First-principles data

Q: What does r²SCAN+rVV10 give for one H2 molecule in organosilicate glass (SiCOH) with CH3/Si = 2/3 (Si₂₇C₁₈O₄₅H₅₄ model) (at the TS, bottleneck of one cell, ring = 11 Si + 11 O, d(bottleneck center–nearest atom) = 1.8 Å in the unperturbed host, guest–host d_min = 2.29 Å for H···O) (remark: the glass is a bond-switching model; the top is approximate, as no saddle converged)?
A: The net charge of the molecule from Bader analysis is 0.00 e, the bond distance within the molecule is 0.740 Å, the maximum atomic displacement of the glass is 0.66 Å and the ΔE_strain of the amorphous host is 0.17 eV.

Q: What does r²SCAN+rVV10 give for one HF molecule in densified a-SiO₂ (at rest in the lowest-energy site of one cell, centered 2.6 Å from the nearest atom of the pristine glass, shortest contact H–O 1.85 Å) (remark: the glass is a bond-switching model)?
A: The net charge of the molecule from Bader analysis is -0.03 e, the bond distance within the molecule is 0.945 Å, the maximum atomic displacement of the glass is 0.08 Å and the ΔE_strain of the amorphous host is 0.05 eV.

Task: estimate the r²SCAN+rVV10 result for one Cl2 molecule in amorphous fluorinated silicon oxide (SiOF) with 7 at.% fluorine (simulation cell Si₃₆F₈O₆₈) (at rest in the lowest-energy site of one cell, centered 3.38 Å from the nearest atom of the pristine glass, shortest contact Cl–F 2.82 Å) (remark: the glass is a bond-switching model).
Answer: net charge of the molecule from Bader analysis 0.01 e, bond distance within the molecule 1.985 Å, maximum atomic displacement of the glass 0.09 Å and ΔE_strain of the amorphous host 0.01 eV

Q: What does r²SCAN+rVV10 give for one NH3 molecule in borophosphosilicate glass with three B and two P to 14 Si (modelled as Si28B6P4O75) (at one cell's bottleneck, in a ring of 8 Si, 1 B, 2 P and 11 O atoms, centred 2.25 Å from the nearest atom of the undisturbed glass, closest contact H to O 2.10 Å, at the transition state) (remark: the glass is a bond-switching model; the barrier is only a lower bound for its path; a lower path may be missing)?
A: The net charge of the molecule from Bader analysis is 0.02 e, the max. bond length (molecule) is 1.017 Å, the maximum atomic displacement of the glass is 0.57 Å and the ΔE_strain of the amorphous host is 0.18 eV.